At the DFT (r2SCAN) level, VWB₄ in Pmmm (+1% uniaxial strain along [100]) shows a cell parameter a of 3.059 Å, a length of lattice vector b of 3.114 Å, a c of 5.240 Å, a volumetric mass density of 9.250 g/cc, an average nearest-neighbour interatomic distance of 1.933 Å and a distance from tungsten to the closest atom in its first coordination shell of 2.356 Å. At the DFT (PBEsol) level, Li₃TaS₃Te in R3m shows a compression modulus of 11 GPa. At the PBEsol+DMFT level, Ti₂ScN in P6₃/mmc shows a calculated band gap E_g of 0.0 eV. At the hybrid DFT (HSE06) level, dichromium nitride (Cr₂N) in P4₂/mnm (remark: doubtful: it includes the strain energy of another functional's geometry) shows a formation enthalpy of 0.5 eV/atom. In experiments on Cr2N (P-31m), the formation enthalpy is -114.7 kJ/mol (298 K). According to MS-B86bl, Sn₃Pb₂Si₃ in P3m1 has a formation enthalpy of 0.3 eV/atom. According to MACE-MPA-0 (machine-learned potential), MnFe₃Al₄ in P4/mmm (remark: without LO-TO splitting) has a maximum zone-center phonon frequency (no LO-TO splitting) of 306 1/cm. According to DFT (PBEsol), Pb₂HfZrO₆ in Fm-3m (on the lattice of Pb2HfTiO6) has an orientationally averaged effective hole mass (harmonic average) of 0.415 mₑ. At the rev-vdW-DF2 level, α-bismuth (+2% biaxial strain in the (10-10) plane, other dimensions held) shows a mean density of states in a window of roughly ±0.2 eV centred on E_F of 0.126 states/eV per atom. At the MACE-MPA-0 (machine-learned potential) level, MgIrZn₂O₆ in R3 (at 5 GPa) shows a mean atomic volume of 11 A^3/atom. According to DFT (LDA), ScGe3BiTe6 in R3m (at 6 GPa) (remark: doubtful: the average over energy may be far from the value at the Fermi level itself, and can even change the other way) has a mean density of states in a window of roughly ±0.4 eV centred on E_F of 0.276 states/eV per atom. At the HLE17 level, CsRbK₂Pt₂Te₄ in C2 (+1% biaxial strain in the (010) plane, other dimensions held) shows a calculated min. direct gap of 1.445 eV. At the r2SCAN+D3(BJ) level, SiCl4 in I-43m shows a calculated band gap E_g of 6.4 eV. According to PET-OMAD-S (machine-learned potential), Nb₃Pt₄ in I4/mmm has a formation enthalpy of -0.6 eV/atom. At the DFT (PBEsol) level, Sc₅Ag₄Al in P4/mmm (-0.75% biaxial strain in the (100) plane) shows a mean density of states in a window of roughly ±0.2 eV centred on E_F of 0.775 states/eV per atom, an E_strain of 0.593 meV atom⁻¹ and an average in-plane stress (σ_xx + σ_yy)/2 (tensile > 0) of -0.645 GPa. According to RPA@PBEsol, WTiSiC₃ in P3m1 (remark: doubtful: it includes the strain energy of another functional's geometry) has a formation enthalpy of 0.2 eV/atom. According to DFT (PBEsol), NiTa2O6 in P42/mnm has a formation enthalpy of -2.4 eV/atom.